Simulation summary

| Formula | System | Method | Remark | Electron affinity [eV] |
|---|---|---|---|---|
| TlI | sheet | r2SCAN | - | 2.3 |
| Hf2 S1 Se2 Te1 | two-dimensional (2D) nanosheet | HSEsol | doubtful: the step to a band edge, which was taken from another method's bands, may not hold here | 5.0 |
| As2 Bi1 Sb1 Se3 Te3 | two-dimensional (2D) nanosheet | r2SCAN | doubtful | 4.6 |
| Bi3 S2 Sb3 Se1 Te6 | two-dimensional (2D) nanosheet | LDA | doubtful | 4.3 |
| Mo1 S1 Se3 W1 | two-dimensional (2D) nanosheet | PBEsol | doubtful | 4.0 |
| Pt1 S4 Zr1 | two-dimensional (2D) nanosheet, uniaxial strain of +2% in the sheet plane, transverse to the shortest primitive vector | PBE | - | 5.3 |
| C1 Ge1 | two-dimensional (2D) nanosheet, -0.8% uniaxial strain along the shortest lattice vector | PBEsol | - | 2.8 |
| Bi1 Sb5 Te9 | two-dimensional (2D) nanosheet | WC | - | 4.3 |
| BiCl3 | sheet, +0.8% uniaxial strain in its plane, at right angles to a shortest lattice vector | PBE | - | 4.4 |
| TiPtS3Se | sheet, on the lattice of SnPtS3Se | LDA | doubtful | 5.6 |
| MoW3Se8 | sheet, +3% biaxial strain in its plane | PBEsol | - | 4.0 |
| Ge1 Se1 | two-dimensional (2D) nanosheet, isotropic in-plane strain of -1% | PBE | doubtful | 3.3 |
| Ga2 Se1 Te2 | two-dimensional (2D) nanosheet | PBEsol | - | 4.1 |
| S1 Se1 Sn1 | two-dimensional (2D) nanosheet | WC | doubtful | 5.2 |
| In2GaSe3 | sheet, -1% uniaxial strain along a shortest lattice vector | HSE06@PBE | - | 3.8 |
| Ge1 O4 Sn3 | two-dimensional (2D) nanosheet | PBE+D3 | doubtful | 2.5 |
| AlN | sheet | LDA | - | 2.6 |
| Cl2 Cu1 | two-dimensional (2D) nanosheet, uniaxial strain of -1.5% in the sheet plane, transverse to the shortest primitive vector | r2SCAN | doubtful | 6.3 |
| S1 Se1 W1 | two-dimensional (2D) nanosheet, isotropic in-plane strain of -0.8% | PBE0@PBE | doubtful | 3.4 |
| Cd1 Cl4 Mn1 | two-dimensional (2D) nanosheet | vdW-DF | - | 4.5 |
| Mo1 Se2 | two-dimensional (2D) nanosheet, uniaxial strain of -1.2% in the sheet plane, transverse to the shortest primitive vector | LDA | - | 3.8 |
| Pt1 Se2 | two-dimensional (2D) nanosheet | r2SCAN | - | 4.4 |
| Se6 Sn1 Ti1 Zr1 | two-dimensional (2D) nanosheet | PBE | - | 5.4 |
| Bi1 Sb1 Se3 | two-dimensional (2D) nanosheet, +2% uniaxial strain along the shortest lattice vector | HSE06@PBE | doubtful | 5.0 |
| S2 Zr1 | two-dimensional (2D) nanosheet | PBE | - | 5.3 |
| Mo1 S4 W1 | two-dimensional (2D) nanosheet | PBE | - | 4.1 |
| Se1 Te1 W1 | two-dimensional (2D) nanosheet | rev-vdW-DF2 | doubtful | 4.0 |
| Ge1 Se4 Sn1 | two-dimensional (2D) nanosheet, in the ZrSnSe4 lattice | PBEsol | - | 5.7 |
| Ge1 Se1 Sn1 Te1 | two-dimensional (2D) nanosheet | HSE06@PBE | doubtful | 3.0 |
| Ga4 S2 Se1 Te1 | two-dimensional (2D) nanosheet, isotropic in-plane strain of +1% | r2SCAN+D3(BJ) | doubtful | 4.1 |
| Bi2 Sb4 Se6 Te3 | two-dimensional (2D) nanosheet, isotropic in-plane strain of +2.4% | PBE | - | 5.1 |
| Te2 W1 | two-dimensional (2D) nanosheet, isotropic in-plane strain of -0.5% | PBE | - | 3.6 |